First-principles data

r²SCAN and r²SCAN+rVV10 gives CdHo2S4 spinel a highest polar longitudinal optical phonon frequency of 329 cm⁻¹.
r²SCAN and r²SCAN+rVV10 gives C2CaF6O6S2 [R-3, No. 148] a highest polar longitudinal optical phonon frequency of 1311 cm⁻¹.
r²SCAN gives ordered BeTe0.5Se0.5 [I-42d, No. 122] a highest polar longitudinal optical phonon frequency of 531 cm⁻¹.
r²SCAN gives BaH3NaPd [P6_3/mmc, No. 194] a highest polar longitudinal optical phonon frequency of 1424 cm⁻¹.